Calculated properties

U₄Ru₇Si₆ (uranium ruthenium silicide) (space group Im3̄m) | PBE | largest atomic magnetic moment: 0.83 μ_B | spontaneous magnetization: 0.12 T | abs(P(E_F)): 57 % | energy advantage of parallel spin alignment over the best alternative arrangement: 9 meV per magnetic atom
LiLa2NbO6 (space group R-3) | G0W0 from r2SCAN, before the exciton | calculated G0W0 band gap without excitonic effects: 5.74 eV
K₂MgCl₄ (potassium magnesium chloride) (space group I4/mmm) | r²SCAN | heat of formation: -2.2 eV atom⁻¹
LaAc₃Fe₄O₁₂ (lanthanum actinium iron oxide) (space group R3̄c) | r2SCAN+U | volume: 13 Å³/atom
Li₉Cr₂N₇ (lithium chromium nitride) (space group R3) | r²SCAN | net magnetization: 0.0 μB per atom
ScPtAl intermetallic (space group P6₃/mmc) | r²SCAN | heat of formation: -1.2 eV atom⁻¹
CrV2N3 (space group R-3m) | PBE | bulk elastic modulus: 308 GPa
Ag₂PtBr₆ (silver platinum bromide) (space group R3̄) | r2SCAN+rVV10 | heat of formation: -0.4 eV atom⁻¹; vs expt.: Ag2PtBr6 (phase not stated): formation enthalpy -398 kJ/mol, or -0.458 eV/atom (single crystal, 298 K)
GdYB₄C₄ (space group P4/m) | r²SCAN | shear modulus μ: 131 GPa | Young's modulus of elasticity: 317 GPa
HoLuS₃ (holmium lutetium sulfide) (space group R32) | r2SCAN+rVV10 | heat of formation: -2.4 eV atom⁻¹
K₂ZrSiO₅ (space group Pnma) | G0W0 from r2SCAN, before the exciton | calculated G0W0 band gap without excitonic effects: 6.48 eV
InGa₂Al₂As₅ (indium gallium aluminum arsenide) (space group C2) | r2SCAN+rVV10 | volume: 24 Å³/atom
TlNb₂CTe₂ (space group P3̄m1) | PBEsol | volume: 21 Å³/atom
LiCd₂AlS₄ (lithium cadmium aluminum sulfide) (space group I4̄2m) | HSE06 | calculated electronic band gap: 3.4 eV
KNi₂P₂ (potassium nickel phosphide) (space group I4/mmm), compare: structure | PBE | DFT-PBE atomic volume: 18.97 Å³/atom | formation energy (DFT-PBE): -0.516 eV atom⁻¹
Sr3MnAsF5 (space group R3m) | r²SCAN | mass per unit volume: 4.45 g/cm^3 | decomposition energy (negative if stable): 102 meV atom⁻¹ | cohesive energy per atom: 4.92 eV atom⁻¹
Ba₂LuBiO₆ (barium lutetium bismuth oxide) (space group R3̄) | r²SCAN | calculated smallest direct gap: 2.51 eV
beta-TaON | r²SCAN | net magnetization: 0.0 μB per atom
cubic K2SnBr6 (space group Fm-3m) | HSE06 | calculated electronic band gap: 2.1 eV
YbHgPb intermetallic (space group P6₃/mmc) | r²SCAN | mass per unit volume: 11.97 g/cm^3 | decomposition energy (negative if stable): 111 meV atom⁻¹ | cohesive energy per atom: 2.17 eV atom⁻¹ | density of states at the Fermi energy: 0.74 per eV per atom
Ba3Tm2S6 (space group I4/mmm) | HSE06 (remark: 4f levels left out) | calculated smallest direct gap: 2.46 eV
B-type Nd₂O₃ | PBEsol | mass per unit volume: 7.23 g/cm^3; vs expt.: Nd2O3 (P-3m1): density 7.31 g/cm³
PdS₆Br₂ (space group P1̄) | HSE06 | calculated electronic band gap: 2.0 eV
Sc₃IrC₄ (scandium iridium carbide) (space group Immm) | PBE | mass per unit volume: 6.64 g/cm^3 | decomposition energy (negative if stable): -9 meV atom⁻¹ | cohesive energy per atom: 6.90 eV atom⁻¹ | density of states at the Fermi energy: 0.34 per eV per atom